gaseous VCp, name: (cyclopentadienyl)vanadium by ωB97X-D3(BJ) -> Hirshfeld charge of the vanadium atom 0.08 e, sum of Hirshfeld atomic charges over the C5H5 ligand -0.09 e, Hirshfeld spin population on the V atom 3.77, sum of Hirshfeld atomic spin populations over the Cp ligand 0.24
gaseous V(SH)4⁺, singlet, cation of: tetrakis(sulfanyl)vanadium by ωB97X-D3(BJ) -> Hirshfeld charge of the vanadium atom 0.29 e, least positive Hirshfeld charge on one sulfanyl ligand 0.14 e, most positive Hirshfeld charge on one sulfanyl ligand 0.21 e
gaseous V(OMe), name: methoxovanadium by ωB97X-D3(BJ) -> Hirshfeld charge of the vanadium atom 0.25 e, q_Hirshfeld(OMe) -0.25 e, Hirshfeld spin population on the V atom 3.96, methoxido ligand spin population from Hirshfeld analysis 0.04
gaseous VMe2⁻, quintet, anion of: dimethylvanadium by ωB97X-D3(BJ) -> Hirshfeld charge of the vanadium atom -0.15 e, charge per CH3 ligand (Hirshfeld) -0.43 e, Hirshfeld spin population on the V atom 3.79, sum of Hirshfeld atomic spin populations within each CH3 ligand 0.1